{"compound": "IrPtNi2Al4", "space_group": "R-3m, rhombohedral", "method": "rSCAN", "remark": "doubtful: it includes the strain energy of another functional's geometry", "formation energy per atom [eV per atom]": -0.86}
{"compound": "CuCd2GaSe4", "space_group": "Pmn21, orthorhombic", "method": "DFT-HSE06", "calculated band gap E_g [eV]": 1.36}